- 4H-SiC, B(Si)–Fᵢ complex, ground-state configuration in each charge state: HSE06 (remark: not checked against measurements) relaxation volume ΔV_rel of the 0 charge state 3.9 Å3, slope of the defect formation energy versus biaxial strain in the (001) plane (tensile positive) for charge state 0 161 meV/%, minimum ∂E_form/∂ε over orientations, uniaxial tension along [100] with lateral relaxation, charge state 0 55 meV/%, dE_f/dε for uniaxial stress ∥ [100] (ε > 0 in tension, q = 0, max. over orientations) 76 meV/%
- monoclinic ZrO₂ [P2₁/c, #14], Cuᵢ, at the global minimum of its migration energy profile: HSE06 (remark: not checked against measurements) Ω_rel for q = +1 with EF at the valence-band maximum 6.3 Å3, V_rel (q = +1, EF = CBM) 5.7 Å3
- monoclinic ordered Hf₀.₅Zr₀.₅O₂ [Pc, #7], v(Zr)–Hᵢ complex, ordered alloy, lowest-energy configuration for each charge state: HSE06 (remark: not checked against measurements) Ω_rel for q = -1 with EF at the valence-band maximum 4.7 Å3, V_rel (q = -1, EF = CBM) 3.0 Å3, formation energy shift per percent of tensile biaxial (001) strain, q = -1, at EF = EV 2 meV/%, formation energy change per unit tensile strain under [100] uniaxial stress, q = -1, EF at the valence band maximum 71 meV/%
- MnP-type NiSi, S(Si): PBEsol (remark: not checked against measurements) relaxation volume 1.2 Å3, slope of the defect formation energy versus biaxial strain in the (001) plane (tensile positive) -29 meV/%, strain derivative of the defect formation energy under uniaxial tension along [100] -1 meV/%
- cubic In₂O₃, Nb(In), ground-state configuration in each charge state: r2SCAN (remark: not checked against measurements) Ω_rel for q = +2 with EF at the valence-band maximum -1.6 Å3, V_rel (q = +2, EF = CBM) 9.3 Å3, min. slope of formation energy vs. (001) biaxial tensile strain across orientational variants of the defect, q = +2, EF = VBM 12 meV/%, maximum dE_f/dε over defect orientations for biaxial tensile strain in the (001) plane, q = +2, EF at the VBM 24 meV/%, strain derivative of the defect formation energy for uniaxial stress along [110] (tensile strain positive), charge state +2, EF at the VBM, minimum over defect orientations -3 meV/%, formation energy change per unit tensile strain under [110] uniaxial stress, highest value over orientations, q = +2, EF at the valence band maximum 11 meV/%
- CaF2-type NiSi₂, Ta(Ni): r2SCAN (remark: not checked against measurements) relaxation volume 15.7 Å3, slope of the defect formation energy versus biaxial strain in the (001) plane (tensile positive) -97 meV/%, strain derivative of the defect formation energy under uniaxial tension along [100] -29 meV/%
- cubic Si [Fd3̄m, #227], substitutional Al solute on the Si site at a coherent (111) twin boundary, q = 0, including its carrier, as in heavily doped material: r2SCAN (VASP) defect relaxation volume away from the fault, in the bulk-like region 5.3 Å3
- IrSi [Pnma], H trapped at a vacancy of Si, H next to 2 Ir: r2SCAN (remark: rough, from a coarse k-mesh) relaxation volume -3.6 Å3
- hexagonal titanium boride (TiB₂) [P6/mmm, #191], Hᵢ diffusion, highest saddle point along the three-dimensional migration path, H with 2 B in its first coordination shell: r2SCAN (remark: rough, from a coarse k-mesh) relaxation volume 3.5 Å3
- β-Si3N4 [P63/m], Ta on Si's site, in its lowest form at each charge: r2SCAN (remark: the spin is unsure; not checked against measurements) Ω_rel for q = -1 with EF at the valence-band maximum 11.8 Å3, V_rel (q = -1, EF = CBM) 9.5 Å3, formation energy shift per percent of tensile biaxial (001) strain, q = -1, at EF = EV -239 meV/%, strain derivative of the defect formation energy for uniaxial stress along [100] (tensile strain positive), charge state -1, EF at the VBM, minimum over defect orientations -156 meV/%, formation energy change per unit tensile strain under [100] uniaxial stress, highest value over orientations, q = -1, EF at the valence band maximum 5 meV/%
- α-quartz SiO₂, B(Si)–C(O) complex, ground-state configuration in each charge state: DD-r2SCAN (remark: not checked against measurements) Ω_rel for q = -1 with EF at the valence-band maximum -1.5 Å3, V_rel (q = -1, EF = CBM) -22.2 Å3
- hexagonal titanium aluminum carbide (Ti₂AlC) [P6₃/mmc, #194], hydrogen trapped by the titanium vacancy, H–Ti coordination number 3, V_Ti rearranged to V_Al + Al_Ti: r2SCAN (remark: rough, from a coarse k-mesh) relaxation volume -2.9 Å3